Calculations on ZnFe₂GeN₄ (R3̄m, rhombohedral) with r²SCAN yield a theoretical density of 6.15 g/cm^3, a decomposition energy (negative if stable) of 301 meV/atom and a cohesive energy per atom of 4.17 eV atom⁻¹. With r²SCAN, we obtain for Cu₅AuSnGe (Pmm2, orthorhombic) a theoretical density of 10.37 g/cm^3, a decomposition energy (negative if stable) of 59 meV/atom, a cohesive energy per atom of 3.73 eV atom⁻¹ and a DOS at EF of 0.23 per eV per atom. With r²SCAN, we obtain for Mn₄N₃ (R3̄m, rhombohedral) a theoretical density of 6.16 g/cm^3, a decomposition energy (negative if stable) of 45 meV/atom, a cohesive energy per atom of 4.44 eV atom⁻¹ and a DOS at EF of 0.34 per eV per atom. With r2SCAN+U, we obtain for ordered W₀.₂₅Mo₀.₇₅O₂ (C2/m, monoclinic) a theoretical density of 7.02 g/cm^3 and a DOS at EF of 0.034 per eV per atom. Calculations on NiAlGe₂ (I4/mmm, tetragonal) with r²SCAN yield a theoretical density of 6.01 g/cm^3, a decomposition energy (negative if stable) of 151 meV/atom, a cohesive energy per atom of 4.19 eV atom⁻¹ and a DOS at EF of 0.25 per eV per atom. With r²SCAN, we obtain for ScW₂CoB₃ (Cmcm, orthorhombic) a theoretical density of 11.20 g/cm^3, a decomposition energy (negative if stable) of 115 meV/atom, a cohesive energy per atom of 6.62 eV atom⁻¹ and a DOS at EF of 0.39 per eV per atom. Calculations on Cu₄(SO₄)Se (P1̄, triclinic) with r2SCAN+rVV10 yield a theoretical density of 5.67 g/cm^3, a decomposition energy (negative if stable) of 49 meV/atom, a cohesive energy per atom of 4.13 eV atom⁻¹ and a DOS at EF of 0.12 per eV per atom. With r2SCAN+rVV10, we obtain for Sn₂GeO₄ (P2₁, monoclinic) a theoretical density of 5.82 g/cm^3, a decomposition energy (negative if stable) of 57 meV/atom and a cohesive energy per atom of 4.82 eV atom⁻¹. Calculations on CoRuO₂(BO₃) (P2₁/c, monoclinic) with r2SCAN+U yield a theoretical density of 5.50 g/cm^3 and a decomposition energy (negative if stable) of 43 meV/atom. With r²SCAN, we obtain for Heusler Fe₂TiGa a theoretical density of 7.86 g/cm^3 and a cohesive energy per atom of 4.38 eV atom⁻¹. With r2SCAN+rVV10, we obtain for Pd₃SnO₅ (P2/m, monoclinic) a theoretical density of 7.74 g/cm^3, a decomposition energy (negative if stable) of 107 meV/atom, a cohesive energy per atom of 4.40 eV atom⁻¹ and a DOS at EF of 0.09 per eV per atom. With r²SCAN, we obtain for Y₂MnNi₂Ge₅ (Ibam, orthorhombic) a theoretical density of 7.06 g/cm^3, a decomposition energy (negative if stable) of 42 meV/atom, a cohesive energy per atom of 4.61 eV atom⁻¹ and a DOS at EF of 0.36 per eV per atom. With r2SCAN+rVV10, we obtain for Cs₃RbPb₂Sn₂ (C2, monoclinic) a theoretical density of 5.02 g/cm^3 and a cohesive energy per atom of 2.43 eV atom⁻¹. With r²SCAN, we obtain for PON (Pnma) a theoretical density of 3.84 g/cm^3 and a cohesive energy per atom of 4.63 eV atom⁻¹. With r²SCAN, we obtain for BaGdO (P4/nmm, tetragonal) a theoretical density of 4.88 g/cm^3, a cohesive energy per atom of 4.99 eV atom⁻¹ and a DOS at EF of 0.28 per eV per atom. When AlPO4 (berlinite, hexagonal, P3121) is measured, the density is 2.618 g/cm³ (X-ray). Calculations on AlPO4 (P21/c) with r²SCAN yield a theoretical density of 2.78 g/cm^3, a decomposition energy (negative if stable) of 178 meV/atom and a cohesive energy per atom of 5.74 eV atom⁻¹. Calculations on RaSnWO₆ (P1̄, triclinic) with r²SCAN yield a theoretical density of 7.11 g/cm^3, a decomposition energy (negative if stable) of 68 meV/atom and a cohesive energy per atom of 5.74 eV atom⁻¹. With r2SCAN+rVV10, we obtain for NaLiS (P4/nmm, tetragonal) a theoretical density of 1.99 g/cm^3, a decomposition energy (negative if stable) of -16 meV/atom and a cohesive energy per atom of 3.35 eV atom⁻¹. With r2SCAN+U, we obtain for SrTiAsF (P4/nmm, tetragonal) a theoretical density of 4.71 g/cm^3 and a DOS at EF of 0.014 per eV per atom. Calculations on PdC (R3̄m, rhombohedral) with r2SCAN+rVV10 yield a theoretical density of 9.44 g/cm^3, a decomposition energy (negative if stable) of 332 meV/atom, a cohesive energy per atom of 5.75 eV atom⁻¹ and a DOS at EF of 0.48 per eV per atom. With r²SCAN, we obtain for ScIrTe (F4̄3m, cubic) a theoretical density of 9.68 g/cm^3, a decomposition energy (negative if stable) of 76 meV/atom, a cohesive energy per atom of 5.49 eV atom⁻¹ and a DOS at EF of 0.00 per eV per atom. Calculations on RhInSb2 (P21/c) with r2SCAN+rVV10 yield a theoretical density of 8.42 g/cm^3, a decomposition energy (negative if stable) of 135 meV/atom, a cohesive energy per atom of 3.80 eV atom⁻¹ and a DOS at EF of 0.36 per eV per atom. Calculations on W₃IrC₂ (P6̄m2, hexagonal) with r²SCAN yield a theoretical density of 17.72 g/cm^3, a cohesive energy per atom of 7.88 eV atom⁻¹ and a DOS at EF of 0.244 per eV per atom. With r²SCAN, we obtain for Mn₃H₂ (Cmcm, orthorhombic) a theoretical density of 5.88 g/cm^3, a cohesive energy per atom of 2.93 eV atom⁻¹ and a DOS at EF of 0.314 per eV per atom.